compound  symmetry  theory  index of refraction computed with r²SCAN  birefringence calculated with r²SCAN  experimental value
Rb2CdSnS4  I-42m  r2SCAN, on the structure from HSEsol, of the electrons alone, at long wavelengths  2.091  0.257  -
MgBeSn2As4  I-4  r2SCAN, on the structure from B3LYP, of the electrons alone, at long wavelengths  3.390  0.004  -
KGaSb4  Pnma  r2SCAN, on the structure from r2SCAN, of the electrons alone, at long wavelengths  3.386  0.549  -
CuGa3As2Te2  P-4m2  r2SCAN, on the structure from HSEsol, of the electrons alone, at long wavelengths  3.447  0.078  -
HgCd4Te5  R3m  r2SCAN, on the structure from r2SCANh, of the electrons alone, at long wavelengths  2.960  0.081  -
AsTeSe2  P1  r2SCAN, on the structure from HSEsol, of the electrons alone, at long wavelengths  2.623  0.607  -
rhombohedral BaTiO3  R3m  r2SCAN, on the structure from r2SCAN, of the electrons alone, at long wavelengths  2.290  0.109  BaTiO3 (perovskite, P4mm): refractive index = 2.4; BaTiO3 (tetragonal, P4mm): size of the birefringence = 0.055 (single crystal, at 589 nm, 298 K, optically negative, nc < na)
BaLaAlO4  P2_12_12_1  r2SCAN, on the structure from HSE06, of the electrons alone, at long wavelengths  1.960  0.048  -
Na2OsO4  P-62m  r2SCAN, on the structure from r2SCANh, of the electrons alone, at long wavelengths  2.141  0.493  -
Ga2GeSe  I-42d  r2SCAN, on the structure from HSE06, of the electrons alone, at long wavelengths  3.536  0.102  -
KSmGeSe4  P2_1  r2SCAN, on the structure from r2SCAN, of the electrons alone, at long wavelengths  2.291  0.374  -
HgZn2Se3  Fdd2  r2SCAN, on the structure from r2SCANh, of the electrons alone, at long wavelengths  2.800  0.034  -
Sn3WO6  C2/c  r2SCAN, on the structure from r2SCAN+rVV10, of the electrons alone, at long wavelengths  2.383  0.147  -